Computed values

## elpasolite-type InAgCs2F6
GGA-PBEsol results
calculated VBM–CBM gap: 1.86 eV

## γ-phosphorus(V) nitride (space group Imm2), (100) surface plane, 5.2 Å slab
LAK results
calculated VBM–CBM gap: 1.16 eV
experiment: P3N5 (amorphous): optical gap = 5.1 eV (film, approximate value)

## Ge3ZnO4 (space group Pmm2)
HSE06@PBE results
calculated VBM–CBM gap: 1.71 eV

## TlTiPSe5 (space group C2/m)
PBE0 results
calculated VBM–CBM gap: 2.38 eV